DFT results

According to WC, LuSc3In4 (space group I4/mmm) (remark: doubtful: it includes the strain energy of another functional's geometry) has an energy of mixing from ScIn and LuIn in the P4/mmm structure of 6.485 meV/atom.